Simulation summary

1. Pt3S4Se2 (No. 164), +3% biaxial strain in the (0001) plane, other dimensions held: HSEsol (remark: doubtful: it includes the strain energy of another functional's geometry) energy relative to the unstrained cell 76.89 meV/atom
2. 2H-SiC (P63mc), -3% uniaxial strain along [1-100], other dimensions held: DFT-PBE energy relative to the unstrained cell 15.21 meV/atom, uniaxial stress, positive in tension -15.67 GPa
3. Cu2InGaSe4 (No. 82), +0.75% biaxial strain in the (110) plane: PET-OMAD-S+D3(BJ) (machine-learned potential) energy relative to the unstrained cell 0.851 meV/atom, mean in-plane stress, positive in tension 0.818 GPa
4. cadmoselite (CdSe), -1% uniaxial strain along [0001]: DFT-PBE energy relative to the unstrained cell 0.603 meV/atom, uniaxial stress, positive in tension -0.546 GPa
5. SnGeO4 (No. 119), +2.4% uniaxial strain along [001], other dimensions held: PET-OMAD-S (machine-learned potential) energy relative to the unstrained cell 4.855 meV/atom, uniaxial stress, positive in tension 5.256 GPa
6. YSc3O6 (No. 146), +1.6% uniaxial strain along [0001]: DFT-PBEsol energy relative to the unstrained cell 1.376 meV/atom, uniaxial stress, positive in tension 2.499 GPa
7. YSc2N3 (No. 139), +0.8% biaxial strain in the (001) plane: LAK energy relative to the unstrained cell 1.810 meV/atom, mean in-plane stress, positive in tension 3.040 GPa
8. AsF5 (No. 87), -1.6% biaxial strain in the (001) plane: DFT (LDA) energy relative to the unstrained cell 0.654 meV/atom, mean in-plane stress, positive in tension -0.593 GPa